{"compound": "Lu5YO9", "space_group": "P3m1, #156", "method": "PBEsol", "static refractive index n(0) averaged over directions": 2.147, "extraordinary minus ordinary refractive index": -0.037}
{"compound": "SrAg2GaSn", "space_group": "Imm2, #44", "method": "PBEsol", "heat of formation [eV atom⁻¹]": -0.36}
{"compound": "tungsten(IV) telluride", "space_group": "P-6m2, #187", "method": "r2SCAN+rVV10", "cell volume per atom [Å³/atom]": 26.5}
{"compound": "Be4Si3CN8", "space_group": "C2, #5", "system": "-3.6% uniaxial strain along [001]", "method": "PBEsol", "cell volume per atom [Å³/atom]": 7.9}
{"compound": "BeCdSe2", "space_group": "Cm, #8", "system": "at 1.5 GPa", "method": "HSE06", "calculated smallest direct gap [eV]": 2.534}
{"compound": "In3AlPN3", "space_group": "P3m1", "method": "r2SCAN", "remark": "without LO-TO splitting", "highest Γ-point phonon frequency [cm^-1]": 706}
{"compound": "V3Pd2", "space_group": "I4/mmm", "method": "PBEsol", "heat of formation [eV atom⁻¹]": -0.22}
{"compound": "GaAl3As2PSb", "space_group": "Pm, #6", "system": "+1% biaxial strain in the (001) plane", "method": "PBEsol", "calculated band gap [eV]": 0.17}
{"compound": "ordered Mg0.5Zn0.5Te", "space_group": "P-4m2, #115", "system": "+1.5% biaxial strain in the (100) plane", "method": "AM05", "calculated band gap [eV]": 1.51}
{"compound": "Mg2ScCu3", "space_group": "P4/mmm, #123", "method": "HSE06", "remark": "without LO-TO splitting", "highest Γ-point phonon frequency [cm^-1]": 262}
{"compound": "Ga3In2As4Sb", "space_group": "Cm", "method": "LDA", "calculated band gap [eV]": 0.00}
{"compound": "Ti4V2C3", "space_group": "P31m, #157", "method": "HSE06", "calculated band gap [eV]": 0.00}
{"compound": "aluminium monotelluride", "space_group": "R-3m, #166", "system": "+1.5% biaxial strain in the (0001) plane", "method": "HSE06+D3(BJ)", "calculated smallest direct gap [eV]": 1.838}
{"compound": "Cr3Ge", "space_group": "Pm-3n, #223", "system": "-4.5% biaxial strain in the (111) plane, other dimensions held", "method": "r2SCAN", "remark": "without LO-TO splitting", "highest Γ-point phonon frequency [cm^-1]": 394}
{"compound": "Ca2As", "space_group": "I4/mmm, #139", "method": "PBEsol", "cell volume per atom [Å³/atom]": 26.4}
{"compound": "Ti2PdFeZn2In2", "space_group": "P-4m2, #115", "method": "PET-OMat-S (machine-learned potential)", "lowest zone-center optical phonon frequency (negative if imaginary) [cm^-1]": 33.12}